Si2As2O (Cmc21)
functional: PET-OMAD-S (machine-learned potential)
remark: without LO-TO splitting
highest zone-center phonon frequency: 845 cm-1

C₂HfSi (R3m)
functional: HSE06@PBE
calculated smallest direct gap: 2.151 eV

dolomite-type C₂CdMgO₆
functional: PBE0@PBE
calculated smallest direct gap: 7.257 eV

magnesium oxide (MgO), -1.5% biaxial strain in the (001) plane, other dimensions held
functional: GW (G₀W₀@PBE)
calculated smallest direct gap: 7.502 eV
lab value: unstrained MgO (Fm-3m): band gap 7.8 eV (direct)